Calculated properties

Calculations on the etch step (*O)2SiF(OH) + HF(g) + H2O(g) → (*O)SiF2(OH) + *OH + H2O(g) (HF breaking the Si-O back bond, with H2O as the proton's relay) on amorphous SiO₂ surface with an OH density of 4.1 nm⁻² (initial first coordination shell of one Si: F at 1.59 Å and O at 1.59, 1.61, 1.63 Å, in-plane cell area 1.45 nm²) with r2SCAN+rVV10 (remark: one patch of a glass that a learned potential made; one site of one small amorphous model; the reference surface relaxed to a lower form; the surface is metastable, as it has a lower form) yield a length of the newly formed Si-F bond in the product of 1.58 Å and a length of the newly formed O-H bond in the product of 0.96 Å.
With a mean-field microkinetic model on optB88-vdW//rev-vdW-DF2 (worse than guessing on published processes), we obtain for an AB-type thermal ALD process (A = Rh(C2H4)2Cp, B = Si₂H₆) for RhSi on Si-terminated RhSi(011) in the MnP structure (lattice constants b < a < c) (doses: 10 Pa for 2 s then 100 Pa for 10 s, with 5 s purges) (remark: this model missed its lab check; the model has no sink for the precursor's carbon, so any that stays limits growth; no growth of RhSi, with solid SiC favoured; that may be false, as this functional puts deposition too far uphill) a net Rh GPC at 100 °C of 0.00 atoms/nm², a net Si GPC at 100 °C of 0.00 atoms/nm², a net Rh GPC at 200 °C of 0.00 atoms/nm² and a net Si GPC at 200 °C of 0.00 atoms/nm².
Calculations on an In atom (bonded to 5 O; 3.45 Å from the defect) (the lower in coupling of 2 such) at an O vacancy holding one H (charge -1; as H on metal; the missing O was bonded to 2 In and 1 Ga; nearest metals In at 2.0 Å, In at 2.0 Å, In at 3.4 Å, In at 3.4 Å and In at 3.5 Å) in amorphous ternary oxide containing indium and gallium in a mole ratio of 3 to 1 with HSE06 on r2SCAN geometries (remark: such values missed their lab check, which had only other elements; a learned potential made the glass; metals trap two of the electrons, and in HSE06 such forms are almost never as stable as charge +1; the sign means little, as η is near 1) yield a ¹¹⁵In NQCC (C_Q) of -199 MHz.
Calculations on an interstitial Mg atom in a-SiC:H with 42% H (charge +2 e, most stable site in each amorphous cell, cell-averaged) with r2SCAN (remark: the glass is a bond-switching model) yield a total spin moment of the cell of 0 μB.
With r2SCAN+rVV10//rev-vdW-DF2, we obtain for the reaction CH3C(O)CC(CH)O* → CH2C(O)CC(CH)O* + H* on Ir(211) (remark: the same calculation in rev-vdW-DF2 missed its lab check) an activation energy (Ea) relative to the adsorbed reactant state of 0.65 eV.
With scalar-relativistic r2SCAN, we obtain for an isolated neutral Na–Bi atom pair (μ < 0 if Bi is δ−, lowest-energy electronic solution found) a permanent dipole moment (PDM) at R = 0.6 Å of 3.03 D, a permanent dipole moment (PDM) at R = 0.7 Å of 1.56 D, a permanent dipole moment (PDM) at R = 0.8 Å of -1.42 D, a permanent dipole moment (PDM) at R = 0.9 Å of -4.51 D, a permanent dipole moment (PDM) at R = 1 Å of -3.76 D and a permanent dipole moment (PDM) at R = 1.1 Å of -3.80 D.
Calculations on the gas-phase reaction MnCp2 + HF → MnCpF + CpH with transition-state theory on ωB97M(2)//PBE0-D3(BJ) (remark: not checked against measurements; a ground state's spin is unsure; the reactants first form a complex; the barrier from the reactants' complex may be much higher) yield a log10 of the reaction frequency per molecule (s⁻¹) in 100 Pa of co-reactant at 200 °C of 1.7, a log10 of the reaction frequency per molecule (s⁻¹) in 100 Pa of co-reactant at 300 °C of 1.8 and a log10 of the reaction frequency per molecule (s⁻¹) in 100 Pa of co-reactant at 400 °C of 1.9.
With optB88-vdW//rev-vdW-DF2, we obtain for adsorbed HCp on the (0001) surface of Ti₅Si₃ terminated by both silicon and titanium (remark: the same calculation in rev-vdW-DF2 missed its lab check; the program warned about an electronic state) an adsorption energy (negative values indicate binding) of -2.10 eV and a formation energy w.r.t. CH₄(g) + H₂(g) of 3.88 eV.